First-principles data

A Ga atom (with a share of the trapped electrons; neighbours O at 1.90, 1.92 and 1.96 Å; nearest metal In at 2.70 Å; 2.69 Å from the defect) at interstitial H (charge -1; as a hydroxyl; nearest metals Zn at 2.4 Å, Zn at 2.4 Å, Ga at 2.7 Å, In at 3.0 Å and Zn at 3.4 Å) in amorphous InGaZnO4 with a low mass density of 5.24 g cm⁻³ was studied in DFT-r2SCAN (remark: a learned potential made the glass; metals trap two of the electrons, and in HSE06 such forms are almost never as stable as charge +1; includes a lasting rearrangement of the glass), where its change in atomic-sphere s occupancy Δn_s (same atom, with the defect minus without) equals 0.06.